Simulation summary

formula, space group, system, theory, remark, result
ordered SnS0.25Se1.75, Pm, -, r²SCAN, -, density of states within about 0.4 eV of the Fermi level 0.205 states/eV per atom
AuAg3, R-3m, -, revPBE+D3(BJ), doubtful: it includes the strain energy of another functional's geometry, energy of formation 0.0 eV per atom
InGaAlP3, Imm2, -, SevenNet-0 (machine-learned potential), -, bulk modulus 72 GPa
ThSn3, Pm-3m, on the lattice of ThRh3, GGA-PBEsol, -, lowest optical phonon at the zone centre (negative if imaginary) 164.0 cm⁻¹
HfTaC2, P4/mmm, on the lattice of VTaC2, GGA-PBE, -, density of states within about 0.2 eV of the Fermi level 0.243 states/eV per atom; mean Fermi velocity 8.379 10⁵ m/s
Rb2Te (dirubidium telluride), Fm-3m, on the lattice of Rb2Se, PBE0, -, calculated smallest direct gap 4.221 eV
NiPtSe2, P-3m1, -, GGA-PBE, -, volume 17 Å³ per atom
CuFe7C2, P4/mmm, -1% biaxial strain in the (001) plane, PET-OMat-S (machine-learned potential), -, "energy relative to the unstrained cell 2.754 meV/atom; mean in-plane stress, positive in tension -4.253 GPa"
GaSb (gallium(III) antimonide), -, -, GGA-PBE, -, volume 30 Å³ per atom
TaW6, I4/mmm, +0.75% biaxial strain in the (001) plane, GGA-PBE, -, strain normal to the (001) plane -0.564 %
NbMo2ReS8, P-6m2, -, PBE+D3(BJ), -, volume 18 Å³ per atom
NiSiC, F-43m, -, GGA-PBEsol, -, volume 10 Å³ per atom
ordered ZnS0.1Se0.8Te0.1, Cm, -3% biaxial strain in the (001) plane, TPSS, -, mean electron mass 0.12 electron masses
ZrGeO4 (zirconium orthogermanate), I-4m2, +4.5% biaxial strain in the (110) plane, LDA, -, static permittivity 13
MoO3 (molybdic anhydride), -, "free-standing 2D crystal, +2% biaxial strain in its plane", HSE06@PBE, -, ionization potential 9.7 eV
CdCoO3, Pm-3m, -, GGA-PBEsol, -, density 7.164 g/cm³; mean distance to the nearest neighbour 2.006 Å; lattice constant a 3.705 Å; mean distance from the Cd site to its 12 nearest neighbours 2.620 Å
CsRbLi4Cl6, C2/m, -, GGA-PBE, -, shortest distance from Rb to its first shell of neighbours 3.449 Å; longest distance from Rb to its first shell of neighbours 4.429 Å
PdCoSi4, P4/mmm, -, GGA-PBEsol, -, density of states within about 0.2 eV of the Fermi level 0.214 states/eV per atom
ordered Mg0.75Zn0.25Te, Cmmm, -, GGA-PBEsol, doubtful: the gap is so narrow that the bands may be inverted, hole mass (harmonic mean over directions) 0.435 m_e
GaB3N2As2, Pmm2, -, LDA, -, volume 13 Å³ per atom
Li2ClF, P4/mmm, -, PBE+D3(BJ), -, volume 13 Å³ per atom
BSb, P63mc, -, GGA-PBE, -, shear modulus (Hill average) 85.89 GPa; Young's modulus (Hill average) 199.8 GPa; elastic constant C11 225.3 GPa; elastic constant C12 45.81 GPa; elastic constant C13 23.38 GPa
AuTl3, Pm-3n, -, PET-OMat-S (machine-learned potential), -, energy of formation 0.0 eV per atom
GeO2 (germanium(IV) oxide), C2/c, -, GGA-PBE, doubtful, hole mass (harmonic mean over directions) 6.432 m_e